First-principles data

Si(111), with one F on each top Si atom, etch step (*Si)3Si• + BCl3(g) → (*Si)3SiCl + BCl2(g) (the dangling bond taking Cl from BCl3), 1.15 nm² cell by HSE06-D3(BJ)//r²SCAN+rVV10 with a CCSD(T) cluster correction (remark: this method missed its lab check on barriers; semilocal DFT tends to lower or remove radicals' barriers) => activation barrier relative to the adsorbed state 1.28 eV, transition-state energy relative to the separated reactants 0.97 eV, transition-state energy relative to the adsorbed products 0.25 eV, overall barrier including desorption (largest rise from any state to a later one) 1.28 eV
otherwise H-covered Si(001)-2×1, with its top layer of Ge, reaction AsHC(CH3)3* → AsH2* + CH2C(CH3)2(g) (β-hydride elimination; the group's β H atom goes to the As atom that bore the alkyl) at the two atoms of one dimer (Ge-AsHC(CH3)3 and Ge-H), 2.36 nm² cell by rev-vdW-DF2//r²SCAN+rVV10 (remark: not checked against measurements; a lower path may exist; a structure isn't fully relaxed) => reaction barrier 2.07 eV, energy barrier of the reverse surface reaction, from adsorbed products 1.17 eV
bare β-phase Si₃N₄ (0001) surface, reaction HfCl4 → HfCl3* + Cl* (dissociative adsorption), 1.50 nm² slab cell by r²SCAN+rVV10 (remark: this method missed its lab check on barriers; a higher saddle may lie on the way; other bonds change too; the saddle covers only a later part of the step) => reaction barrier referenced to the starting point of the path 1.60 eV, transition-state energy relative to the separated reactants -3.64 eV, barrier for the reverse reaction 2.14 eV
hydroxylated α-cristobalite SiO₂(101) with 4.9 single silanols per nm², etch step (*O)3Si(OH) + H2O(g) → (*O)2Si(OH)2 + *OH (H2O breaking the Si-O back bond), lateral cell area of 1.63 nm² by ωB97M-V//r²SCAN+rVV10 with a CCSD(T) cluster correction (remark: r2SCAN+rVV10 missed its lab check on barriers) => activation barrier relative to the adsorbed state 1.85 eV, transition-state energy relative to the separated reactants 1.19 eV, reverse activation barrier, Ea,rev 0.78 eV